DFT results

According to r²SCAN+U, Cs3VF6 (P21/c) has an electrons per atom (filled shells, Cs 5p) of 5.9, a band centre from the valence band top (filled shells, Cs 5p) of -8.20 eV, an electrons per atom (filled shells, V 3d) of 2.9, a band centre from the valence band top (filled shells, V 3d) of -2.29 eV, an electrons per atom (filled shells, F 2p) of 5.7 and a band centre from the valence band top (filled shells, F 2p) of -4.43 eV.
According to r²SCAN, PrCrGe3 (P63/mmc) has an electrons per atom (filled shells, Ge 4p) of 2.8 and a band centre from the Fermi level (filled shells, Ge 4p) of -3.58 eV.
At the r²SCAN+rVV10 level, monoclinic Rb$_{2}$NbCl$_{4}$F$_{2}$ (C2/m, #12) shows an electrons per atom (filled shells, Rb 4p) of 6.0, a band centre from the valence band top (filled shells, Rb 4p) of -10.67 eV, an electrons per atom (filled shells, Nb 4d) of 2.9, a band centre from the valence band top (filled shells, Nb 4d) of -4.31 eV, an electrons per atom (filled shells, Cl 3p) of 5.5 and a band centre from the valence band top (filled shells, Cl 3p) of -3.55 eV.
At the r²SCAN level, orthorhombic Ba$_{3}$In$_{2}$TeO$_{9}$ (Immm, #71) shows an electrons per atom (filled shells, Ba 5p) of 5.9, a band centre from the valence band top (filled shells, Ba 5p) of -10.83 eV, an electrons per atom (filled shells, In 5s) of 0.5, a band centre from the valence band top (filled shells, In 5s) of -5.46 eV, an electrons per atom (filled shells, In 5p) of 0.8 and a band centre from the valence band top (filled shells, In 5p) of -3.86 eV.
At the r²SCAN level, Y6Si2TeS3 (C2/m) shows an electrons per atom (filled shells, Y 4d) of 2.0, an electrons per atom (filled shells, Si 3p) of 3.2, a band centre from the Fermi level (filled shells, Si 3p) of -1.81 eV, an electrons per atom (filled shells, Te 5s) of 1.6, a band centre from the Fermi level (filled shells, Te 5s) of -12.59 eV and an electrons per atom (filled shells, Te 5p) of 4.5.
According to r²SCAN, cubic Y$_{2}$Rh$_{6}$Si (Fm$\bar{3}$m, #225) has an electrons per atom (filled shells, Y 4d) of 2.0, a band centre from the Fermi level (filled shells, Y 4d) of -2.46 eV, an electrons per atom (filled shells, Rh 4d) of 8.4, a band centre from the Fermi level (filled shells, Rh 4d) of -2.44 eV, an electrons per atom (filled shells, Si 3p) of 2.6 and a band centre from the Fermi level (filled shells, Si 3p) of -4.29 eV.
According to r²SCAN, tetragonal Ti$_{10}$CoSb$_{5}$ (I422, #97) has an electrons per atom (filled shells, Sb 5p) of 3.8 and a band centre from the Fermi level (filled shells, Sb 5p) of -3.89 eV.
According to r²SCAN, orthorhombic V$_{6}$Mo$_{5}$Pd (Immm, #71) has an electrons per atom (filled shells, V 3d) of 3.8, a band centre from the Fermi level (filled shells, V 3d) of -1.87 eV, an electrons per atom (filled shells, Mo 4d) of 5.4, a band centre from the Fermi level (filled shells, Mo 4d) of -2.32 eV, an electrons per atom (filled shells, Pd 4d) of 9.1 and a band centre from the Fermi level (filled shells, Pd 4d) of -4.29 eV.
At the r²SCAN+rVV10 level, orthorhombic AuSeBr (Pnma, #62) shows an electrons per atom (filled shells, Au 5d) of 9.3, a band centre from the valence band top (filled shells, Au 5d) of -4.22 eV, an electrons per atom (filled shells, Se 4p) of 4.2, a band centre from the valence band top (filled shells, Se 4p) of -3.24 eV, an electrons per atom (filled shells, Br 4p) of 5.4 and a band centre from the valence band top (filled shells, Br 4p) of -1.81 eV.
At the r²SCAN level, L10 CuAu (P4/mmm, #123) shows an electrons per atom (filled shells, Cu 3d) of 9.8, a band centre from the Fermi level (filled shells, Cu 3d) of -2.55 eV, an electrons per atom (filled shells, Au 5d) of 9.7 and a band centre from the Fermi level (filled shells, Au 5d) of -4.88 eV.
At the r²SCAN level, tetragonal Mg$_{3}$CuAg$_{2}$ (P4/mmm, #123) shows an electrons per atom (filled shells, Cu 3d) of 9.9, a band centre from the Fermi level (filled shells, Cu 3d) of -3.10 eV, an electrons per atom (filled shells, Ag 4d) of 9.9 and a band centre from the Fermi level (filled shells, Ag 4d) of -5.42 eV.
At the r²SCAN+rVV10 level, triclinic C$_{7}$H$_{10}$BrNO$_{4}$S (P$\bar{1}$, #2) shows an electrons per atom (filled shells, C 2p) of 2.8, a band centre from the valence band top (filled shells, C 2p) of -4.41 eV, an electrons per atom (filled shells, H 1s) of 0.6, a band centre from the valence band top (filled shells, H 1s) of -5.92 eV, an electrons per atom (filled shells, O 2p) of 4.9 and a band centre from the valence band top (filled shells, O 2p) of -3.80 eV.
According to r²SCAN+rVV10, monoclinic C$_{16}$H$_{13}$BBrNO$_{2}$ (P2$_{1}$, #4) has an electrons per atom (filled shells, O 2p) of 4.6, a band centre from the valence band top (filled shells, O 2p) of -4.21 eV, an electrons per atom (filled shells, N 2p) of 3.6, a band centre from the valence band top (filled shells, N 2p) of -2.93 eV, an electrons per atom (filled shells, Br 4p) of 5.0 and a band centre from the valence band top (filled shells, Br 4p) of -2.28 eV.
At the r²SCAN level, orthorhombic Dy$_{7}$Ir$_{2}$Te$_{2}$ (Imm2, #44) shows an electrons per atom (filled shells, Dy 5d) of 2.1, a band centre from the Fermi level (filled shells, Dy 5d) of -2.11 eV, an electrons per atom (filled shells, Ir 5d) of 8.0, a band centre from the Fermi level (filled shells, Ir 5d) of -2.74 eV, an electrons per atom (filled shells, Te 5s) of 1.6 and a band centre from the Fermi level (filled shells, Te 5s) of -12.29 eV.
At the r²SCAN+rVV10 level, monoclinic RbPa$_{2}$SbS$_{8}$ (Cm, #8) shows an electrons per atom (filled shells, Rb 4p) of 6.0, a band centre from the valence band top (filled shells, Rb 4p) of -10.13 eV, an electrons per atom (filled shells, Pa 6d) of 2.7, an electrons per atom (filled shells, Pa 5f) of 1.6, a band centre from the valence band top (filled shells, Pa 5f) of -1.69 eV and an electrons per atom (filled shells, Sb 5s) of 1.8.
According to r²SCAN, orthorhombic La$_{5}$ScIn$_{6}$ (Immm, #71) has an electrons per atom (filled shells, La 5d) of 2.2, a band centre from the Fermi level (filled shells, La 5d) of -1.78 eV, an electrons per atom (filled shells, La 4f) of 0.1, a band centre from the Fermi level (filled shells, La 4f) of -1.02 eV, an electrons per atom (filled shells, Sc 3d) of 1.7 and a band centre from the Fermi level (filled shells, Sc 3d) of -1.40 eV.